Simulation summary

formula  space group  method  result
terbium gallium oxide Tb3GaO6  Cmc2_1  r²SCAN  rms displacement u_rms of Tb along [100] at T = 298 K 0.063 angstrom; square root of the b-axis mean-square displacement of Tb at 298 K 0.065 angstrom; rms thermal displacement of Tb atoms parallel to c at 298 K 0.062 angstrom; rms displacement u_rms of Ga along [100] at T = 298 K 0.074 angstrom; square root of the b-axis mean-square displacement of Ga at 298 K 0.066 angstrom; rms thermal displacement of Ga atoms parallel to c at 298 K 0.058 angstrom
barium cobalt ruthenium oxide Ba3CoRu2O9  P-3m1  r²SCAN+U  rms thermal displacement of O atoms parallel to c at 298 K 0.081 angstrom; root-mean-square displacement of oxygen perpendicular to the c axis at 298 K 0.081 angstrom
Ga4BiAs3  Amm2  r²SCAN+rVV10  rms displacement u_rms of Ga along [100] at T = 298 K 0.104 angstrom; square root of the b-axis mean-square displacement of Ga at 298 K 0.103 angstrom; rms thermal displacement of Ga atoms parallel to c at 298 K 0.102 angstrom; rms displacement u_rms of Bi along [100] at T = 298 K 0.110 angstrom; square root of the b-axis mean-square displacement of Bi at 298 K 0.100 angstrom; rms thermal displacement of Bi atoms parallel to c at 298 K 0.098 angstrom
manganese scandium sulfide MnSc2S4  C2/m  r²SCAN  rms displacement u_rms of S along [100] at T = 298 K 0.087 angstrom; square root of the b-axis mean-square displacement of S at 298 K 0.084 angstrom; rms thermal displacement of S atoms parallel to c at 298 K 0.083 angstrom
KCd(CO3)F  P-6c2  r²SCAN  rms thermal displacement of K atoms parallel to c at 298 K 0.119 angstrom; root-mean-square displacement of potassium perpendicular to the c axis at 298 K 0.150 angstrom; rms thermal displacement of Cd atoms parallel to c at 298 K 0.089 angstrom; root-mean-square displacement of cadmium perpendicular to the c axis at 298 K 0.118 angstrom; rms thermal displacement of C atoms parallel to c at 298 K 0.125 angstrom; root-mean-square displacement of carbon perpendicular to the c axis at 298 K 0.098 angstrom
barium strontium zinc sulfide BaSrZnS3  Pnma  r²SCAN+rVV10  rms displacement u_rms of Ba along [100] at T = 298 K 0.098 angstrom; square root of the b-axis mean-square displacement of Ba at 298 K 0.096 angstrom; rms thermal displacement of Ba atoms parallel to c at 298 K 0.096 angstrom; rms displacement u_rms of Sr along [100] at T = 298 K 0.096 angstrom; square root of the b-axis mean-square displacement of Sr at 298 K 0.089 angstrom; rms thermal displacement of Sr atoms parallel to c at 298 K 0.103 angstrom
intermetallic Rb2TlBi  P2_1/m  r²SCAN+rVV10  rms displacement u_rms of Bi along [100] at T = 298 K 0.179 angstrom; square root of the b-axis mean-square displacement of Bi at 298 K 0.150 angstrom; rms thermal displacement of Bi atoms parallel to c at 298 K 0.178 angstrom
strontium niobium vanadium oxide Sr2NbVO6  I4/m  r²SCAN+U  rms thermal displacement of O atoms parallel to c at 298 K 0.088 angstrom; root-mean-square displacement of oxygen perpendicular to the c axis at 298 K 0.086 angstrom
In2TeSe2  I4_1md  r²SCAN+rVV10  rms thermal displacement of In atoms parallel to c at 298 K 0.149 angstrom; root-mean-square displacement of indium perpendicular to the c axis at 298 K 0.152 angstrom; rms thermal displacement of Te atoms parallel to c at 298 K 0.158 angstrom; root-mean-square displacement of tellurium perpendicular to the c axis at 298 K 0.211 angstrom; rms thermal displacement of Se atoms parallel to c at 298 K 0.145 angstrom; root-mean-square displacement of selenium perpendicular to the c axis at 298 K 0.148 angstrom
Na2SrMgBi2  Pmc21  r²SCAN+rVV10  rms displacement u_rms of Na along [100] at T = 298 K 0.185 angstrom; square root of the b-axis mean-square displacement of Na at 298 K 0.160 angstrom; rms thermal displacement of Na atoms parallel to c at 298 K 0.174 angstrom; rms displacement u_rms of Sr along [100] at T = 298 K 0.116 angstrom; square root of the b-axis mean-square displacement of Sr at 298 K 0.130 angstrom; rms thermal displacement of Sr atoms parallel to c at 298 K 0.107 angstrom
rubidium thallium magnesium fluoride RbTlMgF4  I4mm  r²SCAN  rms thermal displacement of F atoms parallel to c at 298 K 0.126 angstrom; root-mean-square displacement of fluorine perpendicular to the c axis at 298 K 0.127 angstrom
strontium manganese titanium oxide Sr4MnTiO8  Cmmm  r²SCAN+U  rms displacement u_rms of Sr along [100] at T = 298 K 0.077 angstrom; square root of the b-axis mean-square displacement of Sr at 298 K 0.066 angstrom; rms thermal displacement of Sr atoms parallel to c at 298 K 0.077 angstrom; rms displacement u_rms of Mn along [100] at T = 298 K 0.050 angstrom; square root of the b-axis mean-square displacement of Mn at 298 K 0.059 angstrom; rms thermal displacement of Mn atoms parallel to c at 298 K 0.050 angstrom
Ba3SrF8  I4/mmm  r²SCAN  rms thermal displacement of Ba atoms parallel to c at 298 K 0.090 angstrom; root-mean-square displacement of barium perpendicular to the c axis at 298 K 0.089 angstrom; rms thermal displacement of Sr atoms parallel to c at 298 K 0.089 angstrom; root-mean-square displacement of strontium perpendicular to the c axis at 298 K 0.090 angstrom; rms thermal displacement of F atoms parallel to c at 298 K 0.111 angstrom; root-mean-square displacement of fluorine perpendicular to the c axis at 298 K 0.111 angstrom
CuBSeS  Cc  r²SCAN  rms displacement u_rms of Se along [100] at T = 298 K 0.069 angstrom; square root of the b-axis mean-square displacement of Se at 298 K 0.070 angstrom; rms thermal displacement of Se atoms parallel to c at 298 K 0.076 angstrom; rms displacement u_rms of S along [100] at T = 298 K 0.071 angstrom; square root of the b-axis mean-square displacement of S at 298 K 0.071 angstrom; rms thermal displacement of S atoms parallel to c at 298 K 0.068 angstrom
melilite-type Sr2MnSi2O7  -  r²SCAN+U  rms thermal displacement of O atoms parallel to c at 298 K 0.092 angstrom; root-mean-square displacement of oxygen perpendicular to the c axis at 298 K 0.109 angstrom
aluminum vanadium tungsten oxide AlVW2O8  P2/c  r²SCAN+U  rms displacement u_rms of W along [100] at T = 298 K 0.050 angstrom; square root of the b-axis mean-square displacement of W at 298 K 0.052 angstrom; rms thermal displacement of W atoms parallel to c at 298 K 0.051 angstrom; rms displacement u_rms of O along [100] at T = 298 K 0.066 angstrom; square root of the b-axis mean-square displacement of O at 298 K 0.069 angstrom; rms thermal displacement of O atoms parallel to c at 298 K 0.069 angstrom
MoPO4  Cmcm  r²SCAN+U  rms displacement u_rms of Mo along [100] at T = 298 K 0.060 angstrom; square root of the b-axis mean-square displacement of Mo at 298 K 0.063 angstrom; rms thermal displacement of Mo atoms parallel to c at 298 K 0.058 angstrom; rms displacement u_rms of P along [100] at T = 298 K 0.057 angstrom; square root of the b-axis mean-square displacement of P at 298 K 0.060 angstrom; rms thermal displacement of P atoms parallel to c at 298 K 0.067 angstrom
RuSbO4  P2_1/c  r²SCAN  rms displacement u_rms of O along [100] at T = 298 K 0.072 angstrom; square root of the b-axis mean-square displacement of O at 298 K 0.077 angstrom; rms thermal displacement of O atoms parallel to c at 298 K 0.072 angstrom
lithium gold sulfide LiAuS  Fddd  r²SCAN  rms displacement u_rms of Li along [100] at T = 298 K 0.170 angstrom; square root of the b-axis mean-square displacement of Li at 298 K 0.177 angstrom; rms thermal displacement of Li atoms parallel to c at 298 K 0.163 angstrom; rms displacement u_rms of Au along [100] at T = 298 K 0.135 angstrom; square root of the b-axis mean-square displacement of Au at 298 K 0.147 angstrom; rms thermal displacement of Au atoms parallel to c at 298 K 0.146 angstrom
Li2(BH4)(NH2)  R-3  r²SCAN  rms thermal displacement of Li atoms parallel to c at 298 K 0.181 angstrom; root-mean-square displacement of lithium perpendicular to the c axis at 298 K 0.158 angstrom; rms thermal displacement of B atoms parallel to c at 298 K 0.167 angstrom; root-mean-square displacement of boron perpendicular to the c axis at 298 K 0.152 angstrom; rms thermal displacement of N atoms parallel to c at 298 K 0.166 angstrom; root-mean-square displacement of nitrogen perpendicular to the c axis at 298 K 0.148 angstrom
Rb6IBr5  C2/m  r²SCAN+rVV10  rms displacement u_rms of Rb along [100] at T = 298 K 0.179 angstrom; square root of the b-axis mean-square displacement of Rb at 298 K 0.180 angstrom; rms thermal displacement of Rb atoms parallel to c at 298 K 0.179 angstrom; rms displacement u_rms of I along [100] at T = 298 K 0.177 angstrom; square root of the b-axis mean-square displacement of I at 298 K 0.180 angstrom; rms thermal displacement of I atoms parallel to c at 298 K 0.178 angstrom
europium dysprosium sulfide EuDy2S4  Pnma  r²SCAN  rms displacement u_rms of S along [100] at T = 298 K 0.099 angstrom; square root of the b-axis mean-square displacement of S at 298 K 0.087 angstrom; rms thermal displacement of S atoms parallel to c at 298 K 0.092 angstrom
yttrium vanadium oxide Y2VO5  C2/c  r²SCAN+U  rms displacement u_rms of Y along [100] at T = 298 K 0.074 angstrom; square root of the b-axis mean-square displacement of Y at 298 K 0.083 angstrom; rms thermal displacement of Y atoms parallel to c at 298 K 0.071 angstrom; rms displacement u_rms of V along [100] at T = 298 K 0.068 angstrom; square root of the b-axis mean-square displacement of V at 298 K 0.071 angstrom; rms thermal displacement of V atoms parallel to c at 298 K 0.089 angstrom
Ra2H2Te  I4/mmm  r²SCAN+rVV10  rms thermal displacement of Ra atoms parallel to c at 298 K 0.118 angstrom; root-mean-square displacement of radium perpendicular to the c axis at 298 K 0.112 angstrom; rms thermal displacement of H atoms parallel to c at 298 K 0.177 angstrom; root-mean-square displacement of hydrogen perpendicular to the c axis at 298 K 0.174 angstrom; rms thermal displacement of Te atoms parallel to c at 298 K 0.138 angstrom; root-mean-square displacement of tellurium perpendicular to the c axis at 298 K 0.108 angstrom